α-Al2O3, silver incorporated on the aluminum sublattice (AgAl) by r²SCAN → Bader charge of the Ag atom (defect charge +2) 1.54 e, Bader charge of the Ag atom (defect charge +1) 1.41 e, Bader charge of the Ag atom (defect charge 0) 1.24 e, Bader charge of the Ag atom (defect charge -1) 1.00 e, Bader charge of the Ag atom (defect charge -2) 0.60 e
rhombohedral GeTe, silver incorporated on the germanium sublattice (AgGe) by r2SCAN+rVV10 → Bader charge of the Ag atom (defect charge -1) 0.19 e
ZB InP, silver incorporated on the indium sublattice (AgIn) by r2SCAN+rVV10 → Bader charge of the Ag atom (defect charge -2) 0.13 e
tungstenite (S2W) in P6_3/mmc, No. 194, silver incorporated on the tungsten sublattice (AgW) by r2SCAN+rVV10 → Bader charge of the Ag atom (defect charge -2) 0.41 e
InAl3P4 in P-43m, Ag on Al's site, an ordered alloy by r²SCAN (remark: this charge state isn't settled) → Bader charge of the Ag atom (defect charge 0) 0.20 e
ferroelectric orthorhombic O2Zr, interstitial silver atom (Ag_i) by r²SCAN → Bader charge of the Ag atom (defect charge +3) 1.06 e, Bader charge of the Ag atom (defect charge +2) 0.81 e, Bader charge of the Ag atom (defect charge +1) 0.54 e, Bader charge of the Ag atom (defect charge -1) -0.10 e
anatase (O2Ti), silver incorporated on the titanium sublattice (AgTi) by r²SCAN → Bader charge of the Ag atom (defect charge +1) 1.63 e, Bader charge of the Ag atom (defect charge 0) 1.52 e, Bader charge of the Ag atom (defect charge -1) 1.36 e, Bader charge of the Ag atom (defect charge -2) 1.12 e, Bader charge of the Ag atom (defect charge -3) 0.82 e
zinc-blende Ge0.5Si0.5 in F-43m, No. 216, silver incorporated on the silicon sublattice (AgSi) by r²SCAN (remark: this charge state isn't settled) → Bader charge of the Ag atom (defect charge +1) -0.18 e
orthorhombic O3PbZr, silver incorporated on the lead sublattice (AgPb), Wyckoff letter h, multiplicity 4, 8-fold coordinated by O, mean bond length 2.73 Å by r²SCAN → Bader charge of the Ag atom (defect charge +1) 1.11 e, Bader charge of the Ag atom (defect charge -1) 0.64 e, Bader charge of the Ag atom (defect charge -3) -0.33 e
3C-CSi, silver incorporated on the carbon sublattice (AgC) by r²SCAN → Bader charge of the Ag atom (defect charge +3) -0.71 e, Bader charge of the Ag atom (defect charge +2) -0.69 e, Bader charge of the Ag atom (defect charge +1) -0.70 e
GaInO4Zn in R3m, No. 160, silver incorporated on the gallium sublattice (AgGa) by r²SCAN → Bader charge of the Ag atom (defect charge 0) 1.18 e, Bader charge of the Ag atom (defect charge -1) 0.96 e
bixbyite In2O3 in Ia-3, No. 206, interstitial silver atom (Ag_i) by r²SCAN → Bader charge of the Ag atom (defect charge +3) 0.93 e, Bader charge of the Ag atom (defect charge +2) 0.76 e, Bader charge of the Ag atom (defect charge +1) 0.54 e
CuAu-I Ga0.5Al0.5As, interstitial silver atom (Ag_i), chemically ordered alloy by r²SCAN → Bader charge of the Ag atom (defect charge +1) 0.07 e